vacancy on a fourfold site neighboring La in HfO2 for Δμ(O) = −4.15 eV
functional: VASP (PBEsol, Makov-Payne)
thermal ionisation energy of the first trapped electron: 1.51 eV
defect relaxation energy for the first captured electron: 0.984 eV